DFT results

According to transition-state theory on r2SCAN+rVV10 (no better than guessing on published processes), the initial uptake of isopropoxodimethylaluminium with no inhibitor on pristine TiN(100) against an amorphous SiO<sub>2</sub> surface carrying 4.1 OH groups per nm² (gas-phase precursor at a pressure of 10 Pa) (remark: this method missed its lab check on sticking probabilities; first steps on ideal surfaces, not a film's selectivity; one patch of a glass that a learned potential made; the reference surface relaxed to a lower form; the slab has a lower form; this approach missed its lab check on selectivity; uptake on SiO2 may be too high; uptake on TiN(100) may be too high) has a base-10 logarithm of the TiN(100)-to-SiO<sub>2</sub> uptake rate ratio at 150 °C of 0.0, a base-10 logarithm of the TiN(100)-to-SiO<sub>2</sub> uptake rate ratio at 250 °C of 0.0 and a base-10 logarithm of the TiN(100)-to-SiO<sub>2</sub> uptake rate ratio at 350 °C of 0.0.